Within r2SCAN meta-GGA, Na2Si25C24H15I (space group P1) is found to have a calculated band gap Eg of 3.17 eV. Within r2SCAN meta-GGA, Au4GeAs7 (space group No. 1) is found to have a calculated band gap Eg of 0.00 eV. Ba3Sc2N4 (space group No. 15) was studied in HSE06 hybrid DFT, where its calculated band gap Eg equals 2.49 eV. Li2Sr(O2)2 (space group No. 12) was studied in HSE06 hybrid DFT, where its calculated band gap Eg equals 5.05 eV.